- α-quartz SiO2(10-10) surface with 7.6 vicinal silanols/nm², band of the Si-O stretch of OH bonded to Hf and Si (2 modes per cell) at the reacting site after the step O-H* + HfCl4 → O-HfCl3* + HCl, lateral cell size 1.3 nm²: DFT-PBEsol (remark: not checked against measurements; the product may have lower forms) surface-normal component of the infrared intensity per cell 42 km/mol